Calculated properties

InCd$_{5}$Mn in P1, no. 1, (2$\bar{1}$0) slab by r²SCAN → specific surface energy 0.4 J/m^2
Be$_{2}$CdMgS$_{4}$ in I$\bar{4}$, no. 82, point defect P$_{S}$ by r2SCAN, against HSE06's band edges → donor level below the CBM 2.99 eV, E$_{A}$ − E$_{V}$ 1.61 eV, depth of the defect's deepest level from the nearer band edge 1.61 eV, photon energy at the acceptor emission maximum 2.10 eV, classical capture barrier 2.33 eV
cubic As4 Lu1 Sc3 in #221 by r²SCAN → formation energy -1.6 eV atom⁻¹
forsterite (dimagnesium silicate), point defect Br$_{O}$ by the study of a defect in HSE06 (with r2SCAN's lattice and size correction) → ionisation energy of the Br donor (E$_{CBM}$ − E$_{D}$) from HSE06 1.15 eV, HSE06 defect acceptor level above the VBM 5.56 eV, depth of the deepest CTL from the closest band edge (HSE06 hybrid functional) 1.15 eV
NiBe (nickel beryllide) in Cmcm, no. 63 by r²SCAN → net spin moment 0.0 μ_B/atom
Zn2Al in I4/mmm, (109) surface, slab: large by BEEF-vdW, on RPBE's structures (remark: relaxed again to a volume 8% larger than its try's) → ΔE$_{ads}$ of Cl* (DFT, BEEF-vdW) -1.34 eV
Al$_{16}$Zn$_{8}$MnW$_{6}$V in P2/m, no. 10, (001) slab by RPBE → RPBE ΔE$_{ads}$(*H) -0.50 eV
GaMnN$_{2}$ in I$\bar{4}$2d, no. 122, neutral point defect V$_{Ga}$ by r²SCAN → change in net spin moment caused by a single vacancy 0.05 μ_B
BiNbO4 in C2/c by r²SCAN → formation energy -2.3 eV atom⁻¹
Ag$_{2}$SiS$_{3}$ in Cmc2$_{1}$, no. 36 by HSE06 → calculated band gap E$_{g}$ 2.3 eV
Sc4C3 in R-3m by HSE06 → calculated minimum direct band gap 0.69 eV
CdMgSiS$_{4}$ in I$\bar{4}$, no. 82 by GW (G0W0@r2SCAN) → calculated band gap E$_{g}$ 4.6 eV
Pd$_{4}$IrCo$_{4}$ in I4/mmm, no. 139 by r²SCAN → calculated density 11.89 g cm⁻³, energy relative to competing phases 34 meV/atom, energy of cohesion 4.70 eV atom⁻¹, Fermi-level density of states 0.83 per eV per atom
CdGe$_{2}$O$_{5}$ in Pbam, no. 55 by r²SCAN → calculated density 6.53 g cm⁻³, energy relative to competing phases 7 meV/atom, energy of cohesion 4.58 eV atom⁻¹
Zn$_{3}$(BO$_{3}$)$_{2}$ (trizinc diborate) in Pnnm, no. 58 by r²SCAN → hydrogenic donor binding energy 57.7 meV, effective donor Bohr radius a$_{D}$ 11.0 Å, effective static dielectric constant seen by a point charge 11.5
geikielite (MgTiO3) in R-3, ion: Cu, by: interstitial, directions: 1 by HSE06 (on a learned potential's structures, which DFT didn't relax again where its forces were small, with any size correction from that potential's own relaxations, and in HSE06's lattice) → HSE06-calculated migration energy E$_{m}$ of Cu_i along the easiest route 1.75 eV
CoFeMnSb in P2$_{1}$/m, no. 11 by r²SCAN → largest site-resolved magnetic moment 3.58 μ_B, saturation magnetization 1.64 T, abs(P(E$_{F}$)) 45 %, min(E$_{non}$-FM) − E$_{FM}$ 12 meV per magnetic atom
half-Heusler PbPtHf by HSE06 → calculated band gap E$_{g}$ 1.0 eV
V5Mn4Fe2 in I4/mmm, (001) surface by r²SCAN → WF 4.0 eV
Zr$_{2}$AcN$_{3}$ in P6$_{3}$mc, no. 186 by r²SCAN → calculated band gap E$_{g}$ 0.0 eV
Ta2WB2 in P4/mbm, (111) surface by r²SCAN → WF 4.6 eV
NaSr2YRu4Si4 in P4/mmm by r²SCAN → shear modulus μ 36 GPa, Young's modulus of elasticity 85 GPa
NaFe$_{2}$AsO$_{12}$S$_{2}$ in P$\bar{1}$, no. 2 by r2SCAN+rVV10 → net spin moment 0.0 μ_B/atom
Sc$_{2}$CaSr$_{2}$O$_{6}$ in I4/mmm, no. 139 by r²SCAN → volume per atom 14 Å^3/atom
Ti$_{3}$Mg$_{4}$O$_{10}$ in C2, no. 5 by r²SCAN → net spin moment 0.0 μ_B/atom
Sc$_{2}$PS in R$\bar{3}$m, no. 166, (10$\bar{1}$4) slab, slab: large by the study of adsorption in BEEF-vdW (on RPBE's structures) → σ$_{BEEF}$-vdW(ΔE$_{ads}$(H)) 0.23 eV, σ(E$_{ads}$) of CO from the BEEF-vdW ensemble 0.15 eV, standard deviation of E$_{ads}$(H) − E$_{ads}$(CO) over the BEEF-vdW ensemble 0.14 eV
Zr$_{9}$O$_{2}$N$_{4}$ in P$\bar{3}$c1, no. 165 by r²SCAN → volume per atom 14 Å^3/atom
Sc5Te6Se2 in C2/m by GGA-PBEsol → net spin moment 0.0 μ_B/atom
Pb$_{2}$Zr$_{3}$C$_{2}$ in R$\bar{3}$m, no. 166, (0001) slab by r²SCAN → WF 4.9 eV
Sr$_{10}$As$_{2}$Se$_{7}$ in P2$_{1}$/c, no. 14 by r²SCAN → calculated density 4.32 g cm⁻³, energy relative to competing phases 22 meV/atom, energy of cohesion 4.27 eV atom⁻¹
InBH$_{4}$ in F$\bar{4}$3m, no. 216 by r2SCAN+rVV10 → volume per atom 12 Å^3/atom
Co$_{3}$W$_{2}$Si Laves phase, (0001) slab by r²SCAN → specific surface energy 2.9 J/m^2